When the cleavage by aqueous H3PO4 of the Ge–N bond in a GeF3-NHGe(OH)3 cluster modeling the oxidized surface of germanium nitride (1 M etchant, 3 more waters treated explicitly, associative channel) is calculated with ωB97M-V/C-PCM//B3LYP-D4 (remark: this method missed its lab check), the Gibbs free energy of the fourth intermediate (adduct) relative to the separated reactants at 25 °C is -79.5 kJ/mol, the relative Gibbs energy of transition state 5 (Ge–N scission, 25 °C, separated reactants = 0) is -14.6 kJ/mol and the ΔG(separated reactants → product complex) at 25 °C is -31.6 kJ/mol.

We ran r2SCAN-D4/SMD//B3LYP-D4 on the aqueous cleavage of the Si-O bond of Si(OH)3-OB(OH)3⁻ (a cluster model of borosilicate glass) by HF with HCl (3 further explicit waters, etchant at 1 mol/L, its parts already together, associative path) (remark: this method missed its lab check) and found that its Gibbs free energy of the fourth intermediate (adduct) relative to the separated reactants at 25 °C is -22.4 kJ/mol, its relative Gibbs energy of transition state 5 (Si–O scission, 25 °C, separated reactants = 0) is -16.0 kJ/mol and its ΔG(separated reactants → product complex) at 25 °C is -52.9 kJ/mol.

We ran LC-ωPBE-D3(BJ)/SMD//B3LYP-D4 on H2O2-induced Ge–N bond breaking without O–O dissociation at an oxidized germanium nitride surface in water (cluster model: GeF3-NH2) (1 M etchant, 3 more waters treated explicitly, associative channel) (remark: this method missed its lab check) and found that its Gibbs free energy of the fourth intermediate (adduct) relative to the separated reactants at 25 °C is -65.9 kJ/mol, its Gibbs energy of the fifth transition state relative to the separated reactants, Ge-N breaks and H transfer, 25 °C is 21.0 kJ/mol and its ΔG(separated reactants → product complex) at 25 °C is -61.1 kJ/mol.

When H3PO4-mediated Si–N bond scission in the SiCN model cluster SiF3-NHCH3 in water (1 M etchant, 3 more waters treated explicitly, associative channel) is calculated with PBE0-D3(BJ)/SMD//B3LYP-D4 (remark: this method missed its lab check), the Gibbs free energy of the fourth intermediate (adduct) relative to the separated reactants at 25 °C is -59.9 kJ/mol, the relative Gibbs energy of transition state 5 (Si–N scission, 25 °C, separated reactants = 0) is 3.1 kJ/mol and the ΔG(separated reactants → product complex) at 25 °C is -91.4 kJ/mol.